- La3ScO6 (R-3, rhombohedral): Boltzmann equation in r²SCAN coherence fraction κ_C/(κ_P + κ_C) at 300 K from r2SCAN BTE calculations 7.85 %, r2SCAN Boltzmann-transport lattice thermal conductivity anisotropy (highest/lowest direction) at 300 K 1.14, r2SCAN BTE phonon thermal conductivity κ_ph in the direction of poorest heat conduction at 300 K 4.91 W/mK, average phonon broadening relative to mode frequency at 300 K from the BTE with the r2SCAN functional 2.72 %, average κ_L (r2SCAN, 300 K) 5.35 W/mK
- M'-LuTaO4 (P2/c): Boltzmann equation in r²SCAN coherence fraction κ_C/(κ_P + κ_C) at 300 K from r2SCAN BTE calculations 7.07 %, r2SCAN Boltzmann-transport lattice thermal conductivity anisotropy (highest/lowest direction) at 300 K 2.05, κ_lat along the lowest-conductivity axis (T = 300 K, r²SCAN) 2.99 W/mK, average phonon broadening relative to mode frequency at 300 K from the BTE with the r2SCAN functional 2.28 %, lattice thermal conductivity (κ_xx + κ_yy + κ_zz)/3 at 300 K (r2SCAN, BTE) 4.81 W/mK
- Mg2VN3 (Cmc2_1, orthorhombic): Boltzmann equation in r²SCAN+rVV10 coherence fraction κ_C/(κ_P + κ_C) at 300 K from r2SCAN BTE calculations 1.01 %, r2SCAN Boltzmann-transport lattice thermal conductivity anisotropy (highest/lowest direction) at 300 K 1.24, r2SCAN BTE phonon thermal conductivity κ_ph in the direction of poorest heat conduction at 300 K 30.82 W/mK, average phonon broadening relative to mode frequency at 300 K from the BTE with the r2SCAN functional 0.81 %, lattice thermal conductivity (κ_xx + κ_yy + κ_zz)/3 at 300 K (r2SCAN, BTE) 35.18 W/mK
- chalcopyrite AgGaSe2 (I-42d, tetragonal): Boltzmann equation in r²SCAN coherence fraction κ_C/(κ_P + κ_C) at 300 K from r2SCAN BTE calculations 15.12 %, r2SCAN Boltzmann-transport lattice thermal conductivity anisotropy (highest/lowest direction) at 300 K 1.16, r2SCAN BTE phonon thermal conductivity κ_ph in the direction of poorest heat conduction at 300 K 0.74 W/mK, mode-averaged phonon linewidth normalized by frequency at 300 K with the r2SCAN meta-GGA 5.0 %, lattice thermal conductivity (κ_xx + κ_yy + κ_zz)/3 at 300 K (r2SCAN, BTE) 0.81 W/mK; vs experiment: thermal conductivity 1 W/(m K) (chalcopyrite)